Computed values

[r²SCAN+U] orthorhombic Ba4Fe2PtO10 (space group Cmce): shortest Fe–O distance = 1.81 Å, shortest Pt–O distance = 2.01 Å, shortest Ba–O distance = 2.62 Å
[r²SCAN+rVV10] orthorhombic ordered RbIn0.5Al0.5Se2 (space group Fddd): shortest Al–Se distance = 2.42 Å, shortest In–Se distance = 2.57 Å, shortest Rb–Se distance = 3.66 Å
[r²SCAN+rVV10] K2BaCd2Te4 (space group C2/m): shortest Cd–Te distance = 2.77 Å, shortest Ba–Te distance = 3.41 Å, shortest K–Te distance = 3.61 Å
[r²SCAN+rVV10] triclinic SnP2O3Cl8 (space group P-1): shortest P–O distance = 1.48 Å, shortest P–Cl distance = 1.96 Å, shortest Sn–O distance = 2.13 Å, shortest Sn–Cl distance = 2.35 Å
[r²SCAN+rVV10] KCaAsO4·8H2O (space group Amm2): shortest H–O distance = 0.98 Å, shortest As–O distance = 1.69 Å, shortest Ca–O distance = 2.44 Å, shortest K–O distance = 2.72 Å
[r²SCAN] orthorhombic MgGa2Al (space group Pnma): minimum Ga–Ga interatomic distance = 2.56 Å, shortest Ga–Al distance = 2.60 Å, shortest Mg–Ga distance = 2.87 Å
[r²SCAN+U] tetragonal BaLaNiO4 (space group I4mm): shortest Ni–O distance = 1.96 Å, shortest La–O distance = 2.44 Å, shortest Ba–O distance = 2.56 Å
[r²SCAN+rVV10] triclinic C19H14NOPS (space group P-1): shortest C–H distance = 1.08 Å, shortest C–N distance = 1.30 Å, minimum C–C interatomic distance = 1.38 Å, shortest P–O distance = 1.49 Å, shortest C–S distance = 1.73 Å
[r²SCAN+rVV10] orthorhombic YbBr2 (space group Pnnm): shortest Yb–Br distance = 2.87 Å
[r²SCAN+rVV10] orthorhombic C3H6AgClN4 (space group Pnma): shortest C–H distance = 1.08 Å, minimum N–N interatomic distance = 1.29 Å, shortest C–N distance = 1.34 Å, shortest Ag–C distance = 2.08 Å, shortest Ag–Cl distance = 2.38 Å
[r²SCAN] orthorhombic Ba3Cu2Sn7 (space group Cmmm): shortest Cu–Sn distance = 2.65 Å, shortest Ba–Sn distance = 3.43 Å
[r²SCAN] ScPd5Al4 (space group P4/mmm): shortest Pd–Al distance = 2.61 Å, shortest Sc–Pd distance = 2.89 Å